bond scission of adsorbed CH2CHCCH that gives CHCHCCH* and H* on ruthenium (10-11); rev-vdW-DF2; C-H distance in the transition state (breaking bond) 1.57 Å; magnitude of the transition state's imaginary frequency (rigid slab) 848 cm-1; net Bader charge on the adsorbate in the transition state -0.85 e; zero-point correction to the forward barrier -0.11 eV